{"compound": "orthorhombic MgCrO₄ (magnesium chromium oxide)", "space_group": "Cmcm, #63", "method": "r2SCAN", "shear modulus [GPa]": 48, "Young's modulus [GPa]": 118}
{"compound": "orthorhombic intermetallic NbWMo", "space_group": "Fmm2, #42", "system": "(010) facet", "method": "r2SCAN", "surface energy [J/m2]": 3.0}